Computed values

Within r²SCAN on r²SCAN+rVV10 geometries, an unsupported 6-cation-layer (100) slab cleaved from ferroelectric o-Hf0.5Zr0.5O2 (Pca21) (polar axis ∥ c, Hf–Zr alternating planes, 1×2 cell, bare, 2 Sm on Hf and 1 V_O per 51 Å² cell, dopants one cation layer beneath the surface at the lower-vacuum-level face (as found before doping)) (remark: not checked against measurements) is found to have a Sm doping energy relative to bixbyite Sm2O3 as reactant and monoclinic HfO2 as product of 0.671 eV per Sm and a dopant-induced change in the vacuum energy difference across the slab (surface with higher E_vac before doping minus the opposite surface) of 0.53 eV.